{"formula": "ordered Cd0.1Zn0.9", "sg": "Amm2", "case": "+1.5% equibiaxial strain in (001)", "xc": "PBEsol", "remark": "doubtful: the k-mesh, or the interpolation on it, may be too coarse", "density of states within about 0.2 eV of the Fermi energy [states/eV per atom]": 0.258}
{"formula": "ScBiSTe2", "case": "2D sheet, +3% in-plane biaxial strain", "xc": "HSE06", "remark": "doubtful: the step to a band edge, which was taken from another method's bands, may not hold here", "valence band maximum below the vacuum level [eV]": 6.54}